Simulation summary

Mg3Au2Ag2 (space group R-3m), (11-20) surface, 9.2 Å film | LDA (remark: doubtful: it includes the strain energy of another functional's geometry) | specific surface energy: 1.28 J/m^2
Ba2Zn (space group No. 140), (101) surface, 5.5 Å thin film | LDA | specific surface energy: 0.78 J/m^2
Ga2BP3 (space group No. 8), (010) surface, 16.3 Å thin film | HISS (remark: doubtful: it includes the strain energy of another functional's geometry) | specific surface energy: 0.98 J/m^2
rutile germania, (100) surface, 6.6 Å thin film | MACE-MPA-0 (machine-learned potential) | specific surface energy: 0.90 J/m^2
LaPt2Ga (space group No. 194), (11-20) surface, 10.9 Å thin film | vdW-DF-C09 (remark: doubtful: it includes the strain energy of another functional's geometry) | specific surface energy: 1.56 J/m^2
Mo2GaB (space group No. 194), (11-20) surface, 4.6 Å thin film | r²SCAN | specific surface energy: 2.78 J/m^2
MnFe3CoNi (space group No. 99), (110) surface, 3.5 Å thin film | MEAM (force field) | specific surface energy: 1.98 J/m^2
Pb2HgO2Cl2 (space group C2/m), (110) surface, 7.3 Å film | SCAN+rVV10 (remark: doubtful: it includes the strain energy of another functional's geometry) | specific surface energy: 0.45 J/m^2
NaAuSe2 (space group No. 14), (100) surface, 13.6 Å thin film | vdW-DF-cx (remark: doubtful: it includes the strain energy of another functional's geometry) | specific surface energy: 0.41 J/m^2
WRh5 (space group No. 189), (10-10) surface, 4.1 Å thin film | HSE06 (remark: doubtful: it includes the strain energy of another functional's geometry) | specific surface energy: 2.59 J/m^2
BaRuIrAs2 (space group No. 119), (100) surface, 6.1 Å thin film | PBEsol | specific surface energy: 1.37 J/m^2
RbCuTe3 (space group No. 15), (001) surface, 15.4 Å thin film | optB88-vdW (remark: doubtful: it includes the strain energy of another functional's geometry) | specific surface energy: 0.34 J/m^2